Computed values

SCAN predicts that a (100) film of Mg3H2Cl4 (about 7 Å thick (on the ordered crystal's own axes)) has an IP of 7.78 eV.
HSE03 predicts that a (110)-oriented surface of GaAs (gallium monoarsenide) (4.0 Å film) has an E$_{vac}$ − E$_{CBM}$ of 3.47 eV. In the lab, the (110) surface of GaAs (F-43m) shows an electron affinity of 4.07 eV (single crystal, (110) face, photoelectric threshold minus gap).
DFT (PBE) predicts that a neutral Ga monovacancy ($\mathrm{V_{Ga}}$) in ordered In$_{0.5}$Ga$_{0.5}$AlO$_3$ (space group R3, no. 146) (40-atom cell) has an average outward relaxation of the first-neighbor shell around the defect of 0.169 Å and a maximum change in position of a host atom of 0.209 Å.
RPBE predicts that neutral antisite Y on the In sublattice ($\mathrm{Y_{In}}$) in Y$_2$InN$_3$ (space group I4/mmm, no. 139) (30-atom cell) has a theoretical largest energy gap near the Fermi level of 0.730 eV and a theoretical E$_{gap}$ (HOMO-LUMO) of 0.730 eV.
HSE06@PBE gives an atomically thin sheet of SnSSe (space group Cm, no. 8) (2 layers) a theoretical direct band gap of 1.477 eV.
DFT (PBE) gives AuCd-type MoIr an E$_{form}$ of -0.34 eV per atom.
DFT (PBEsol) predicts that the (010) surface of IrRhPd2 (space group C2/m) (8.1 Å film) has a mean nearest-neighbour (NN) spacing of 2.602 Å, a vertical distance between the film's topmost and bottommost nuclei of 6.840 Å and a minimum interatomic distance of 2.520 Å.
MACE-MPA-0 (machine-learned potential) predicts that a neutral native Ge interstitial ($\mathrm{Ge_{i}}$) in ordered Sn$_{1.5}$Ge$_{1.5}$N$_4$ (space group R3, no. 146) (28-atom cell, from the pure elements) has a defect formation energy of 2.52 eV.
DFT (PBE) gives CoTi (space group Pm-3m, no. 221) (remark: doubtful: the run may have ended in a false, metastable or unconverged electronic or spin state) a magnetic moment of 0.00 μB per atom.
PET-OMat-S (machine-learned potential) gives a neutral Y monovacancy ($\mathrm{V_{Y}}$) in Y$_2$Sc$_2$InN$_5$ (space group C2/m, no. 12) (30-atom cell, from the pure elements) a defect formation energy of 8.31 eV.
HSE06@PBE gives NaAg$_2$SbS$_4$ (100) (space group I-42m, no. 121) (12.1 Å film) a theoretical direct band gap of 2.116 eV.
DFT (PBE) predicts that ordered Cd$_{0.5}$Zn$_{0.5}$Se$_{0.5}$Te$_{0.5}$ (11-20) (space group P3m1, no. 156) (4.3 Å film) has an E$_{vac}$ − E$_{CBM}$ of 3.41 eV.
PET-OMAD-S (machine-learned potential) predicts that 6H-zinc(II) sulfide (10-10) (space group P6$_3$mc, no. 186) (4.4 Å film) has a specific surface energy of 0.86 J/m².
DFT (PBE) gives NiZnSe2 (space group R-3m) a lowest zone-centre optic mode frequency (negative when imaginary) of 63.76 cm^-1.
GFN1-xTB (tight binding) gives In2Al2P3As (space group Cm) a V/N of 23.7 Å³/atom.
DFT (PBE) predicts that the (001) surface of rock-salt ZnO (space group Fm-3m) (6.4 Å film) has an E$_{vac}$ − E$_{CBM}$ of 4.27 eV. Experimentally, ZnO (P63mc) has an electron affinity of 4.17 eV (from conduction band minimum versus vacuum).
DFT (PBE) gives a neutral K monovacancy ($\mathrm{V_{K}}$) in KAuF$_4$ (potassium tetrafluoroaurate(III)) (space group I4/mcm, no. 140) (24-atom cell) a net spin magnetic moment per cell of 1 Bohr magnetons and a maximum local spin moment of 0.086 Bohr magnetons.
DFT (PBEsol) predicts that TiGeSi (110) (space group F222, no. 22) (6.3 Å film) has a specific surface energy of 1.86 J/m².
GLLB-SC predicts that Hf4ZrSe10 (space group C2/m) (remark: doubtful) has a CBM effective mass of 0.53 m_e.
r2SCAN+rVV10 gives a neutral Se monovacancy ($\mathrm{V_{Se}}$) (next to 1 Cd and 3 Zn) in Cd$_2$ZnSe$_2$Te (space group Cm, no. 8) (36-atom cell, from the pure elements) (remark: doubtful: it includes the strain energy of another functional's geometry) a defect formation energy of 3.14 eV.
DFT-LDA predicts that a neutral In monovacancy ($\mathrm{V_{In}}$) in InN (indium mononitride) (36-atom cell) has a net spin magnetic moment per cell of 2.997 Bohr magnetons and a maximum local spin moment of 0.650 Bohr magnetons.
PBE+U gives Cu2O (space group Pn-3m) a bulk modulus K of 100 GPa. In experiments on Cu2O (Pn-3m), the bulk modulus is 110 GPa (cuprite, 300 K, adiabatic).
PBE+D3(BJ) gives Cl substituting for Se ($\mathrm{Cl_{Se}}$) in ordered SnS$_{1.5}$Se$_{0.5}$ (space group P2/m, no. 10) (1 in 4) a length of lattice vector a of 6.440 Å, a b-axis length of 3.701 Å, an average nearest-neighbor distance at the 3-coordinate dopant site of 2.759 Å and a per-atom volume change ΔV/V$_0$ of 0.436 %.
DFT (PBEsol) predicts that a neutral Ga monovacancy ($\mathrm{V_{Ga}}$) (site 1 of 2) in InGa$_2$Al$_3$N$_6$ (space group P1, no. 1) (24-atom cell, from the pure elements) (remark: doubtful: the cell isn't fully relaxed) has a defect formation energy of 7.42 eV.